Computed values

rev-vdW-DF2 run on the reaction cyclo[C(CH2CH3)(O)CHCHCHCHCH]* → PhEt* + O* on Mo(321), PhEt: ethylbenzene (remark: this method missed its lab check) finished: activation barrier from the adsorbed reactant = 0.25 eV